Calculated properties

We ran r²SCAN + spin-orbit coupling on positive charge carriers (holes) in SbO2 (#52) and found that its thermoelectric power at 600 K and a carrier density of 1e+18 cm⁻³ is 768 μV/K, its thermoelectric power at 600 K and a carrier density of 1e+19 cm⁻³ is 569 μV/K, its thermoelectric power at 600 K and a carrier density of 1e+20 cm⁻³ is 371 μV/K and its thermoelectric power at 600 K and a carrier density of 1e+21 cm⁻³ is 175 μV/K.